compound  system  theory  remark  log10 of the Eyring rate constant per bond (s⁻¹) at 80 °C and 1 M etchant
NH₃-mediated Ga–As bond hydrolysis in Ga(OH)₂(H₂O)–AsH₂ (GaAs cluster model) in water  hydrolytic pathway, 1 M etchant, 3 added explicit waters  PBE0-D3(BJ)/SMD//B3LYP-D4  this method missed its lab check; the change with temperature is unreliable; the metal has fewer neighbors than in many solids, so may react far more easily than its film; the metal may hold too few waters; ωB97M-V's barriers on metals are below measured ones  0.4
the aqueous cleavage of the Si-O bond of SiH3-OSiH3 (a cluster model of hydrogen silsesquioxane) by OH⁻  3 further explicit waters, etchant at 1 mol/L, associative path  PBE0-D3(BJ)/SMD//B3LYP-D4  this method missed its lab check; the change with temperature is unreliable; rough, as its top isn't a saddle  6.1